DFT results

initially bare W(110), then modified (added O: 1.2 per nm²), recoil ejection of W from the surface, kick along the outward normal to the W atom, which has 10 W-W and 1 W-O bonds to the surface and lies 1.16 Å below the highest atom, 0.85 nm² cell at 0 K / r²SCAN / pre-kick average length of its W-W surface bonds: 2.91 angstrom / length of the W-O bond anchoring it to the surface prior to recoil: 2.06 angstrom / Bader charge on the kicked W atom before the kick: 0.28 e / pre-recoil average Bader net charge of the oxygen atoms bonded to it: -1.07 e / pre-recoil average Bader net charge of the tungsten atoms bonded to it: 0.05 e